First-principles data

monoclinic Ba2ZnCd3O6 [C2] was studied in HSE06 hybrid DFT (remark: doubtful: it includes the strain energy of another functional's geometry), where its mixing energy relative to BaZn2O3 and BaCd2O3 in the Immm structure equals 14.55 meV per atom.